With r2SCAN on r2SCAN+rVV10 geometries, we obtain for an N atom (bonded to 3 H) of gaseous ammonia (NH3) (isolated molecule) a Q_Bader of N (ground state) of -1.19 e and a Bader charge on core-ionised N, counting the hole's positive charge of -1.20 e.
With r²SCAN, we obtain for the N_Al defect in AlN (charge 0, atom: N with 3 Al at 1.80 to 1.81 Å, 3.1 Å from the defect) a QTAIM atomic charge of N in the ground state of -2.31 e and a defect-induced change in the Bader charge on nitrogen of 0.09 e.
With r2SCAN on r2SCAN+rVV10 geometries, we obtain for a surface N atom (bonded to 2 H and 2 Si; donating 2 H bonds to O; 1.3 Å below the adsorbate-free surface's top heavy atom) beside intact adsorbed HfCl4 on β-Si₃N₄(0001) slab terminated by 6.0 OH and 6.0 NH per square nanometer of surface (coverage 0.67 per nm²) (remark: the surface is metastable, as it has a lower form; a bond of the surface opens) a Q_Bader of N (ground state) of -1.79 e and a Bader charge on core-ionised N, counting the hole's positive charge of -1.53 e.
With r2SCAN on r2SCAN+rVV10 geometries, we obtain for an N atom (bonded to 2 C and Ti, and to Mg of the surface; N-C 1.46 Å, N-Ti 2.05 Å, N-surface Mg 2.32 Å; one of 2 alike) of intact adsorbed Ti(NMe2)4 on clean MgO(100) slab (coverage 0.71 per nm²) a Q_Bader of N (ground state) of -1.29 e, a Bader charge on core-ionised N, counting the hole's positive charge of -1.22 e and a Bader electrons gained by the adsorbate upon core-hole creation (overestimates the charge transfer) of 0.14.
Calculations on an N atom (in C6H18N3Sn; bonded to 2 C and Sn; one of 2 alike) of reacted Sn(NMe2)4 (split into C6H18N3Sn (on Ru) and C2H7N (with H from the slab, with no bond to the surface)) on Ru(0001), with a full layer of H in fcc hollows (coverage 0.99 per nm²) with r2SCAN on r2SCAN+rVV10 geometries (remark: other products may be lower) yield a Q_Bader of N (ground state) of -1.29 e and a range of initial-state N 1s core-level shifts among like atoms (max − min) of 0.06 eV.
Calculations on an N atom (in C9H24HfN3; bonded to 2 C and Hf; one of 3 alike) of the adsorbed product of the step Si-H* + Hf(NEtMe)4 → Si-Hf(NEtMe)3* + HNEtMe on H-capped Si(111) with H bonded 1:1 to the top-layer Si atoms (coverage 0.87 per nm²) with r2SCAN on r2SCAN+rVV10 geometries (remark: the product may have lower forms) yield a Q_Bader of N (ground state) of -1.30 e, a Bader charge on core-ionised N, counting the hole's positive charge of -1.19 e and a Bader electrons gained by the adsorbate upon core-hole creation (overestimates the charge transfer) of 0.20.
With r2SCAN on r2SCAN+rVV10 geometries, we obtain for an N atom (in C6H14NSi; bonded to 2 C and Si) of reacted SiH3(NiPr2) (split into C6H14NSi (on Ir) and 3 × H (on Ir)) on bare Ir(111) (coverage 0.98 per nm²) (remark: other products may be lower) a Q_Bader of N (ground state) of -1.58 e, a Bader charge on core-ionised N, counting the hole's positive charge of -1.35 e and a Bader electrons gained by the adsorbate upon core-hole creation (overestimates the charge transfer) of 0.72.
With r2SCAN on r2SCAN+rVV10 geometries, we obtain for an N atom (bonded to 2 N, and to Ru of the surface) of intact adsorbed benzotriazole on clean RuAl(110) slab (coverage 1.00 per nm²) a Q_Bader of N (ground state) of -0.20 e, a Bader charge on core-ionised N, counting the hole's positive charge of -0.44 e and a Bader electrons gained by the adsorbate upon core-hole creation (overestimates the charge transfer) of 0.89.
With r²SCAN, we obtain for N migration by the interstitial mechanism in CuAl2 (space group I4/mcm) (at the highest saddle for diffusion in three dimensions, N next to 2 Al and 2 Cu) a N Bader charge of -1.95 e and a volume of the N atom's Bader basin of 13.3 Å³.
With r2SCAN on r2SCAN+rVV10 geometries, we obtain for an N atom (in C12H30HfN3; bonded to 2 C and Hf; one of 3 alike) of the adsorbed product of the step O-H* + Hf(NEt2)4 → O-Hf(NEt2)3* + HNEt2 on α-cristobalite SiO₂(101) slab with single (Q3) silanols at a coverage of 4.9 nm⁻² (coverage 0.61 per nm²) (remark: the product may have lower forms) a Q_Bader of N (ground state) of -1.29 e, a Bader charge on core-ionised N, counting the hole's positive charge of -1.20 e, a Bader electrons gained by the adsorbate upon core-hole creation (overestimates the charge transfer) of 0.12 and a range of initial-state N 1s core-level shifts among like atoms (max − min) of 0.31 eV.
With r2SCAN on r2SCAN+rVV10 geometries, we obtain for a surface N atom (bonded to 4 Ta, and to Si of the adsorbate; 0.3 Å above the adsorbate-free surface's top heavy atom) beside reacted SiHMe3 (split into C3H9Si (on N) and H (on Ta)) on uncovered, distorted (100) face of TaN in its cubic phase (coverage 0.65 per nm²) (remark: the thin slab distorts; the surface is metastable, as it has a lower form; other products may be lower) a Q_Bader of N (ground state) of -1.88 e and a Bader charge on core-ionised N, counting the hole's positive charge of -1.55 e.
Calculations on an N atom (in C6H18HfN3; bonded to 2 C and Hf, and to W of the surface; one of 2 alike) of the adsorbed product of the step Hf(NMe2)4 → Hf(NMe2)3* + NMe2* on pristine W(110) (coverage 0.88 per nm²) with r2SCAN on r2SCAN+rVV10 geometries (remark: the product may have lower forms) yield a Q_Bader of N (ground state) of -1.27 e, a Bader charge on core-ionised N, counting the hole's positive charge of -1.22 e, a Bader electrons gained by the adsorbate upon core-hole creation (overestimates the charge transfer) of 0.66 and a range of initial-state N 1s core-level shifts among like atoms (max − min) of 0.11 eV.